Computed values

formula & symmetry & functional & result \\
\hline
La$_4$AsTe$_3$ & Cmmm & r2SCAN+rVV10 & total DOS at the Fermi energy calculated with SOC 0.51 per eV per atom \\
Sr$_2$PtGa$_3$ & Fmmm & DFT (r2SCAN) & total DOS at the Fermi energy calculated with SOC 0.55 per eV per atom \\
CrTaSe$_5$ & P2$_1$/m & r2SCAN+rVV10 & total DOS at the Fermi energy calculated with SOC 0.19 per eV per atom \\
BaIrSn$_2$Ge & I4mm & DFT (r2SCAN) & total DOS at the Fermi energy calculated with SOC 0.42 per eV per atom \\
Ta$_6$CN & P$\bar{3}$1c & DFT (r2SCAN) & total DOS at the Fermi energy calculated with SOC 0.73 per eV per atom; cohesive energy with SOC 7.75 eV/atom \\
YSc$_3$Hf & Pmma & DFT (r2SCAN) & total DOS at the Fermi energy calculated with SOC 1.25 per eV per atom; cohesive energy with SOC 4.32 eV/atom \\
Zr$_4$Sn & Imma & DFT (r2SCAN) & total DOS at the Fermi energy calculated with SOC 0.88 per eV per atom \\
Ag7SnSe6 & R3 & DFT (r2SCAN) & total DOS at the Fermi energy calculated with SOC 0.66 per eV per atom \\